With r2SCAN+D3(BJ), we obtain for Sb₈Se₅STe₆ (Cm) (+1.5% [100] uniaxial strain) a longest distance from Se to its first shell of neighbours of 2.889 Å and a mean transverse strain of -0.227 %.

Calculations on Sr₅N₂Se₂ (C2/m) ((001) plane strained biaxially by -3%) with DFT-HSE06 yield a longest distance from Se to its first shell of neighbours of 3.221 Å and a strain normal to the (001) plane of 2.270 %.